According to r2SCAN + SOC, CoTiLiH6 (F-43m, cubic) has a spin magnetisation of 0.39 T.
According to r²SCAN, ordered Ta0.5Nb0.5O2 (C2/m, monoclinic) has a me* along b of 0.92 mₑ, an effective electron mass m*e (∥ [10−1]) of 1.1 mₑ and an electron mass 22° off the ab-plane normal of 3.6 mₑ.
According to r²SCAN, La2Pd3AuAs4 (P-4m2) has a La 5d electron count per atom (filled states) of 2.1, a centroid of the occupied La 5d PDOS (EF = 0) of -3.00 eV, a La 4f electron count per atom (filled states) of 0.2, a centroid of the occupied La 4f PDOS (EF = 0) of -1.92 eV, a Pd 4d electron count per atom (filled states) of 9.2 and a centroid of the occupied Pd 4d PDOS (EF = 0) of -3.69 eV.
According to r²SCAN, NbRu2Au (P4/mmm) has an average QTAIM atomic volume of Nb of 12.2 Å3, an average QTAIM atomic volume of Ru of 15.4 Å3 and an average QTAIM atomic volume of Au of 17.6 Å3.
According to r2SCAN+rVV10, BiMgBaSb (I4/mmm, tetragonal) has a L* (CIELAB colour) of 60, a CIE a* of 0.00, a CIELAB b* of -15 and a CIELAB chroma C* of 15.
At the r²SCAN level, InZn3Ca (Cmme, orthorhombic) shows a density of states at the Fermi energy of 0.37 per eV per atom.
At the r²SCAN level, AlPt7Sr2P3 (I-4m2, tetragonal) shows a bandwidth of hyperbolic dispersion of 0.00 eV and an average interband ε₂ between 800 and 2500 nm of 36.
According to r²SCAN, Ga4InRhY (P4/mmm, tetragonal) has an Y 4d electron count per atom (filled states) of 2.4, a centroid of the occupied Y 4d PDOS (EF = 0) of -2.81 eV, a Rh 4d electron count per atom (filled states) of 8.4, a centroid of the occupied Rh 4d PDOS (EF = 0) of -3.06 eV, an In 5s electron count per atom (filled states) of 1.0 and a centroid of the occupied In 5s PDOS (EF = 0) of -5.98 eV.
According to HSE, HgCs4Sb2 (R-3m, rhombohedral) has a calculated minimum direct band gap of 1.66 eV, a calculated SOC-corrected band gap of 1.40 eV and a calculated min. direct gap (incl. SOC) of 1.49 eV.
According to r2SCAN+rVV10, C14H10Br2CuN4 (P21/c, monoclinic) has a cell volume per atom of 11 Å³ per atom.
At the r²SCAN level, Ti2VB2 (Immm) shows a L* (CIELAB colour) of 77, a CIE a* of -1, a CIELAB b* of 3 and a CIELAB chroma C* of 3.
According to r²SCAN, Au3Rb2Cs (P4/mmm, tetragonal) has a cell volume per atom of 36 Å³ per atom.
According to r²SCAN, La2Rh2Zn15 (R-3m) has a cell volume per atom of 16 Å³ per atom.
At the r2SCAN+U+rVV10 level, Mn2BiRbCl8 (P-1, triclinic) shows a splitting between the top valence band and the next same-spin band of 0.06 eV.
At the HSE level, CoLi2GeS4 (Pc, monoclinic) shows a calculated E_gap of 3.1 eV.
According to r2SCAN+rVV10, SnPb3Te4 (P4/mmm, tetragonal) has an electric field gradient (EFG) Vzz at tin nuclei of -0.25 ×10²¹ V/m² and an EFG asymmetry parameter η at the Sn site of 0.00.